Computed values

At the r²SCAN level, an O atom (bonded to 2 Ga and 1 Zn; 3.81 Å from the defect) at an O vacancy holding two H (charge +2; as one H on metal and a hydroxyl; the missing O was bonded to 1 Ga and 2 Zn; nearest metals Ga at 1.7 Å, Zn at 2.1 Å, Zn at 2.1 Å, Zn at 2.9 Å and Zn at 3.8 Å) in amorphous Ga-Zn oxide (Ga:Zn = 1:1) (remark: such values missed their lab check; a learned potential made the glass) shows a quadrupole coupling C_Q of ¹⁷O of 5.04 MHz and a field-gradient asymmetry η of 0.65.
According to r²SCAN, an O atom (bonded to 4 In; 3.18 Å from the defect) at an O vacancy with one H 2.1 Å away (charge -1; as H on metal; the missing O was bonded to 3 In and 1 Zn; the metals nearest to the vacant site are In at 1.6 Å, In at 1.8 Å, Zn at 2.4 Å, In at 2.8 Å and In at 3.5 Å) in amorphous In-Ga-Zn-O (In:Ga:Zn = 10:1:1) (remark: such values missed their lab check; a learned potential made the glass; it may ionize in a larger cell; metals trap two of the electrons, and in HSE06 such forms are almost never as stable as charge +1; the sign means little, as η is near 1) has a quadrupole coupling C_Q of ¹⁷O of 1.23 MHz and a field-gradient asymmetry η of 0.96.
According to HSE06 on r2SCAN geometries, an O atom (bonded to 2 Ga and 1 Zn; 3.16 Å from the defect) at an O vacancy (charge 0; the missing O was bonded to 2 Ga and 1 Zn; nearest metals Zn at 1.6 Å, Ga at 1.7 Å, Ga at 2.4 Å, Ga at 3.1 Å and Ga at 3.2 Å) in amorphous Ga-Zn oxide (Ga:Zn = 2:1) (remark: such values missed their lab check; a learned potential made the glass) has a quadrupole coupling C_Q of ¹⁷O of 5.29 MHz.
According to r2SCAN with semicore states, an O atom (bonded to 4 Zn at 1.95 to 2.08 Å) in amorphous gallium zinc oxide with an atomic Ga:Zn ratio of 1:5 (sample 3, generated by quenching, no defect introduced) (remark: such values missed their lab check; a learned potential made the glass) has a quadrupole coupling C_Q of ¹⁷O of 1.70 MHz.
At the LAK on r2SCAN geometries level, an O atom (bonded to 2 In and 2 Ga at 1.90 to 2.22 Å) in amorphous indium gallium oxide with an atomic In:Ga ratio of 2:1 (sample 4, generated by quenching, no defect introduced) (remark: such values missed their lab check; a learned potential made the glass) shows a quadrupole coupling C_Q of ¹⁷O of 1.40 MHz.
According to HSE06 on r2SCAN geometries, an O atom (bonded to 1 In, 1 Ga and 1 Zn; to 2 In and 1 Ga without the defect; 2.50 Å from the defect) at interstitial H (charge -1; as a hydroxyl; nearest metals Zn at 2.3 Å, Zn at 2.4 Å, In at 2.4 Å, Zn at 2.5 Å and Ga at 3.3 Å) in amorphous In-Ga-Zn oxide (In:Ga:Zn = 2:1:2) (remark: such values missed their lab check; a learned potential made the glass; it may ionize in a larger cell; metals trap two of the electrons, and in HSE06 such forms are almost never as stable as charge +1) has a quadrupole coupling C_Q of ¹⁷O of 4.74 MHz.
According to r2SCAN with semicore states, an O atom (bonded to 2 In and 1 Ga at 1.86 to 2.12 Å) in amorphous indium gallium oxide with an atomic In:Ga ratio of 3:1 (sample 7, generated by quenching, no defect introduced) (remark: such values missed their lab check; a learned potential made the glass) has a quadrupole coupling C_Q of ¹⁷O of 6.44 MHz.
At the HSE06 on r2SCAN geometries level, an O atom (bonded to 1 In and 3 Ga; 3.41 Å from the defect) at an O vacancy (charge +2; the missing O was bonded to 1 In and 2 Ga; nearest metals Ga at 1.9 Å, Ga at 2.3 Å, In at 2.5 Å, In at 3.0 Å and Ga at 3.2 Å) in amorphous In-Ga-Zn-O (In:Ga:Zn = 2:3:1) (remark: such values missed their lab check; a learned potential made the glass) shows a quadrupole coupling C_Q of ¹⁷O of 3.97 MHz.
At the r²SCAN level, an O atom (bonded to 4 In; to 3 In without the defect; 3.23 Å from the defect) at interstitial H (charge -1; as a hydroxyl; nearest metals In at 2.6 Å, In at 3.0 Å, In at 3.0 Å, In at 3.3 Å and In at 3.3 Å) in amorphous indium zinc oxide with an atomic In:Zn ratio of 5:1 (remark: such values missed their lab check; a learned potential made the glass; the structure isn't a minimum in HSE06; it may ionize in a larger cell; metals trap two of the electrons, and in HSE06 such forms are almost never as stable as charge +1; includes a lasting rearrangement of the glass) shows a quadrupole coupling C_Q of ¹⁷O of -3.22 MHz and a field-gradient asymmetry η of 0.78.
At the LAK on r2SCAN geometries level, an O atom (bonded to 2 Ga and 1 Zn at 1.83 to 2.04 Å) in amorphous In-Ga-Zn-O (In:Ga:Zn = 3:2:1) (sample 7, generated by quenching, no defect introduced) (remark: such values missed their lab check; a learned potential made the glass) shows a quadrupole coupling C_Q of ¹⁷O of 5.25 MHz.
At the LAK on r2SCAN geometries level, an O atom (bonded to 2 Ga and 1 Zn at 1.83 to 2.36 Å) in amorphous In-Ga-Zn-O (In:Ga:Zn = 1:3:6) (sample 5, generated by quenching, no defect introduced) (remark: such values missed their lab check; a learned potential made the glass) shows a quadrupole coupling C_Q of ¹⁷O of 5.81 MHz.
According to LAK on r2SCAN geometries, an O atom (bonded to 3 Ga; 2.65 Å from the defect) at an O vacancy with one H 2.6 Å away (charge -1; as H on metal; the missing O was bonded to 4 Ga; the metals nearest to the vacant site are Ga at 1.5 Å, Ga at 1.8 Å, Ga at 2.3 Å, Ga at 2.3 Å and Ga at 3.3 Å) in amorphous form of Ga2O3 (remark: such values missed their lab check; a learned potential made the glass; metals trap two of the electrons) has a quadrupole coupling C_Q of ¹⁷O of -3.74 MHz.
According to LAK on r2SCAN geometries, an O atom (bonded to 2 In and 1 Zn at 1.92 to 2.13 Å) in amorphous In-Zn oxide (In:Zn = 1:1) (defect-free, quenched sample 7) (remark: such values missed their lab check; a learned potential made the glass) has a quadrupole coupling C_Q of ¹⁷O of 4.86 MHz.
According to r2SCAN with semicore states, an O atom (bonded to 1 In and 2 Ga at 1.88 to 2.16 Å) in amorphous In-Ga oxide (In:Ga = 1:1) (defect-free, quenched sample 5) (remark: such values missed their lab check; a learned potential made the glass) has a quadrupole coupling C_Q of ¹⁷O of 5.31 MHz.
At the r2SCAN with semicore states level, an O atom (bonded to 4 In at 2.10 to 2.31 Å) in amorphous form of In2O3 (sample 6, generated by quenching, no defect introduced) (remark: such values missed their lab check; a learned potential made the glass) shows a quadrupole coupling C_Q of ¹⁷O of 2.06 MHz.
At the LAK on r2SCAN geometries level, an O atom (bonded to 1 Ga and 2 Zn at 1.80 to 1.94 Å) in amorphous Ga-Zn oxide (Ga:Zn = 1:2) (defect-free, quenched sample 7) (remark: such values missed their lab check; a learned potential made the glass) shows a quadrupole coupling C_Q of ¹⁷O of -3.39 MHz.
At the r2SCAN with semicore states level, an O atom (bonded to 2 In and 2 Ga at 1.91 to 2.23 Å) in amorphous indium gallium oxide with an atomic In:Ga ratio of 1:5 (sample 3, generated by quenching, no defect introduced) (remark: such values missed their lab check; a learned potential made the glass) shows a quadrupole coupling C_Q of ¹⁷O of -3.03 MHz.
According to LAK on r2SCAN geometries, an O atom (bonded to 2 In and 2 Zn at 1.95 to 2.15 Å) in amorphous indium zinc oxide with an atomic In:Zn ratio of 2:1 (sample 7, generated by quenching, no defect introduced) (remark: such values missed their lab check; a learned potential made the glass) has a quadrupole coupling C_Q of ¹⁷O of 1.64 MHz.
At the r²SCAN level, an O atom (bonded to 2 In and 2 Zn; 2.78 Å from the defect) at an O vacancy holding two H (charge 0; as two H on metals; the missing O was bonded to 4 In; nearest metals In at 2.2 Å, In at 2.3 Å, In at 2.4 Å, In at 2.8 Å and Zn at 3.0 Å) in amorphous In-Ga-Zn-O (In:Ga:Zn = 2:1:3) (remark: such values missed their lab check; a learned potential made the glass) shows a quadrupole coupling C_Q of ¹⁷O of -2.75 MHz and a field-gradient asymmetry η of 0.17.
According to LAK on r2SCAN geometries, an O atom (bonded to 1 In and 3 Ga; 3.93 Å from the defect) at an O vacancy with one H 3.6 Å away (charge -1; as H on metal; the missing O was bonded to 1 In and 2 Ga; the metals nearest to the vacant site are In at 1.5 Å, Ga at 1.7 Å, In at 2.5 Å, Ga at 3.0 Å and Ga at 3.3 Å) in amorphous indium gallium oxide with an atomic In:Ga ratio of 1:2 (remark: such values missed their lab check; a learned potential made the glass; metals trap two of the electrons, and in HSE06 such forms are almost never as stable as charge +1) has a quadrupole coupling C_Q of ¹⁷O of 2.73 MHz.
At the r2SCAN with semicore states level, an O atom (bonded to 1 In and 3 Zn at 2.02 to 2.17 Å) in amorphous indium zinc oxide with an atomic In:Zn ratio of 1:3 (sample 6, generated by quenching, no defect introduced) (remark: such values missed their lab check; a learned potential made the glass) shows a quadrupole coupling C_Q of ¹⁷O of 3.23 MHz.
At the LAK on r2SCAN geometries level, an O atom (bonded to 3 In and 1 Zn; 3.14 Å from the defect) at interstitial H (charge +1; as a hydroxyl; nearest metals Ga at 2.3 Å, Ga at 2.6 Å, In at 2.7 Å, Zn at 3.2 Å and In at 3.2 Å) in amorphous In-Ga-Zn oxide (In:Ga:Zn = 4:1:1) (remark: such values missed their lab check; a learned potential made the glass) shows a quadrupole coupling C_Q of ¹⁷O of -2.94 MHz.
At the r2SCAN with semicore states level, an O atom (bonded to 1 In and 2 Ga at 1.82 to 2.17 Å) in amorphous In-Ga-Zn-O (In:Ga:Zn = 1:4:1) (sample 5, generated by quenching, no defect introduced) (remark: such values missed their lab check; a learned potential made the glass) shows a quadrupole coupling C_Q of ¹⁷O of 5.42 MHz.
According to r²SCAN, an O atom (bonded to 1 In and 3 Zn; 2.68 Å from the defect) at interstitial H (charge -1; as a hydroxyl; nearest metals Zn at 2.5 Å, Zn at 2.6 Å, Zn at 2.6 Å, In at 2.7 Å and In at 2.7 Å) in amorphous indium zinc oxide with an atomic In:Zn ratio of 1:2 (remark: such values missed their lab check; a learned potential made the glass; it may ionize in a larger cell; metals trap two of the electrons, and in HSE06 such forms are almost never as stable as charge +1; includes a lasting rearrangement of the glass) has a quadrupole coupling C_Q of ¹⁷O of 2.36 MHz and a field-gradient asymmetry η of 0.61.